Simulation summary

crystal; symmetry; system; functional; result
MnP2Ta; P-3m1; in the unit cell of MnVP2; PW91; "N(E) within ~0.2 eV of EF 0.540 states/eV per atom; Fermi-surface average of vF 3.420 10⁵ m/s; spin polarization ratio near the Fermi energy -3.41 %; largest on-site spin moment 1.525 Bohr magnetons"
In2TiAlSbAs3; Cm; -; DFT-PBEsol; mean Ti-site bond distance (CN = 4) 2.555 Å
CuO3Sr2; Immm; -2.4% biaxial strain parallel to (001), zero out-of-plane strain; DFT-PBE; "N(E) within ~0.2 eV of EF 0.124 states/eV per atom; E(ε) − E(0) 12.82 meV atom⁻¹; mean in-plane stress (negative in compression) -5.825 GPa"
BiO6Pb2Ta; Amm2; -; DFT-PBE; longest Ta–X distance (X = first-shell neighbor) 1.928 Å
MgPbSSe; P3m1; -; DFT-PBEsol; "lowest zone-center optical phonon frequency (negative if imaginary) 27.98 cm⁻¹; one-third of the trace of the high-frequency dielectric tensor 6.303"
Sc2InGaN4; P21/m; -0.8% biaxial strain in the (001) plane; DFT-PBEsol; "unit-cell edge length a 5.406 Å; lattice parameter b 3.128 Å; c 10.50 Å; density 6.257 g/cm³; average nearest-neighbor distance 2.185 Å; shortest center-to-vertex distance in the In coordination polyhedron 2.266 Å"
CrF12K4Pt; R-3m; +1.5% biaxial strain parallel to (0001), zero out-of-plane strain; HSEsol; largest on-site spin moment 1.723 Bohr magnetons
AlGe2V; R3m; at p = 5 GPa; DFT-PBEsol; relative volume change -5.646 %